Computed values

r²SCAN+rVV10 predicts that Ce2MnN3(001) surface (space group Immm) has a γ_surf of 1.54 J/m².
r²SCAN gives Hf3Ir2CuInSb2(031) surface (space group Imm2) (remark: may be polar) a γ_surf of 1.72 J/m².
PBEsol predicts that BeHfN2(11-20) surface (space group P3m1) has a γ_surf of 1.65 J/m².
r²SCAN gives the (211) surface of HfFeCo (space group Imma) a γ_surf of 2.55 J/m².
r²SCAN+rVV10 predicts that a (0001) slab of silicon diselenide (SiSe2) (space group P-3m1) has a γ_surf of 0.15 J/m².
r²SCAN gives Cu7NiO4(11-20) surface (space group R-3m) a γ_surf of 0.92 J/m².
r²SCAN gives AgHgVO4(100) surface (space group Pnma) a γ_surf of 0.56 J/m².
r²SCAN+rVV10 gives Zn3SnPN5(10-1) surface (space group P21) a γ_surf of 1.85 J/m².
r²SCAN+rVV10 predicts that Al4BiSb3(100) surface (space group P-43m) has a γ_surf of 0.92 J/m².
r²SCAN predicts that MnCo5Pt4(111) surface (space group C2) has a γ_surf of 1.95 J/m².
r²SCAN gives YBiTeO6(120) surface (space group P212121) a γ_surf of 0.92 J/m².
r²SCAN+rVV10 gives In2PbP2(10-10) surface (space group P63/mmc) a γ_surf of 0.70 J/m².
r²SCAN gives Pt2PdSi(151) surface (space group Cmcm) a γ_surf of 1.62 J/m².
r²SCAN predicts that the (01-12) surface of PbLa7GaAl7O24 (space group R3) (remark: perhaps lowered by a distortion) has a γ_surf of 1.65 J/m².
r²SCAN+D4 predicts that GeSiSe3(20-1) surface (space group C2/m) has a γ_surf of 0.27 J/m².
r²SCAN predicts that Tb2Fe2NiSi5(021) surface (space group Ibam) has a γ_surf of 1.57 J/m².
r²SCAN predicts that a (221) slab of potassium orthovanadate (K3VO4) (space group P213) (remark: perhaps lowered by a distortion) has a γ_surf of 0.38 J/m².
r²SCAN gives Mn2Ni4GaSn(100) surface (space group P4/mmm) a γ_surf of 1.61 J/m².
r²SCAN+rVV10 predicts that Ba3Ge2Se2(010) surface (space group Amm2) has a γ_surf of 0.43 J/m².
r²SCAN predicts that the (114) surface of HfTiGa4 (space group I-4m2) has a γ_surf of 1.41 J/m².
r²SCAN predicts that Be2Ge2SbAs3(012) surface (space group C2) has a γ_surf of 0.88 J/m².
r²SCAN predicts that Lu2Si3O3N4(001) surface (space group P-421m) has a γ_surf of 1.85 J/m².
LDA predicts that ZrIrHg(001) surface (space group Cmcm) has a γ_surf of 1.26 J/m².
r²SCAN gives Mg16Hf15TiN32(001) surface (space group P-4m2) a γ_surf of 1.38 J/m².
r²SCAN predicts that La3Th2Si3C(10-11) surface (space group P63/mcm) has a γ_surf of 1.03 J/m².
r²SCAN+rVV10 gives Cd3BeTe4(001) surface (space group I-42m) a γ_surf of 0.53 J/m².
r²SCAN gives the (010) surface of Zn2Ga7As9 (space group Imm2) a γ_surf of 0.69 J/m².
r²SCAN gives VW2O6(100) surface (space group P42/mnm) a γ_surf of 1.27 J/m².
r²SCAN+rVV10 gives Be2GeSiP4(312) surface (space group I-42m) a γ_surf of 1.46 J/m².
r²SCAN predicts that Ti2Re(0001) surface (space group P-3m1) has a γ_surf of 2.37 J/m².
r²SCAN gives CrRu11AlGe11(11-20) surface (space group P3) a γ_surf of 1.84 J/m².
r²SCAN predicts that the (101) surface of NiPtSi (space group Pnma) (no spin) has a γ_surf of 1.71 J/m².